Simulation summary

GaBr2 (gallium(II) bromide) [P-3m1]
functional: BEEF-vdW
B0: 12 GPa

C4H6Cl10Ge4 [P-1]
functional: rVV10
B0: 12 GPa